Calculated properties

gas-phase ligand exchange between HfCl$_{4}$ and BBr$_{3}$ to form HfBrCl$_{3}$ and BBr$_{2}$Cl by r2SCAN-D4//ωB97X-D3(BJ) (remark: not checked against measurements) -> H(products) − H(reactants) at 298 K -9.0 kJ/mol
amorphous In-Ga-Zn-O (In:Ga:Zn = 2:1:3), O atom (neighbours Ga at 1.82 Å (which has 4 O), Zn at 1.90 Å (4 O), In at 2.21 Å (6 O), In at 2.63 Å (6 O)), defect-free, quenched sample 3, 1 eV broadening, energy scale calibrated to ZnO's measured peak by r2SCAN with a full core hole (remark: not checked against measurements; a learned potential made the glass) -> O K-edge absorption intensity at the top of peak 1 of 3 (as a cross section) 1.12 Mb, O K-edge XAS peak cross-section (peak 2 of 3) 0.76 Mb, peak absorption cross section σ$_{peak}$ at the oxygen K edge (3rd peak out of 3) 0.40 Mb